Simulation summary

CuAu-I-type NiMn, at 6 GPa by DFT (PBE) => theoretical band gap 0.0 eV; vs measured: NiMn (L1_0, P4/mmm) at ambient pressure: band gap 0 eV (a metal, no gap)
Al₃Ga₂InN₆ [Pm] by DFT (r2SCAN) => theoretical band gap 2.3 eV
thortveitite-type Y₂Si₂O₇, +1% uniaxial strain along [010] by AM05 => theoretical band gap 4.9 eV
Al₂YSi₂ [P-3m1], at 4 GPa by DFT (PBEsol) => theoretical band gap 0.0 eV; vs measured: Al2YSi2 (CaAl2Si2 type, P-3m1) at ambient pressure: band gap 0 eV (a metal, no gap)
FePtPdNi [P2/m], +4.5% uniaxial strain along [100], other dimensions held by DFT (PBE) => theoretical band gap 0.0 eV
LuSi₂ [P6/mmm] by PBE+D3 => theoretical band gap 0.0 eV
MoSiC2 [P3m1], +1.5% biaxial strain in the (0001) plane, other dimensions held by DFT (r2SCAN) => theoretical band gap 0.0 eV
CrSr₃N₃ [P6₃/m], at 10 GPa by DFT (PBE) => theoretical band gap 0.0 eV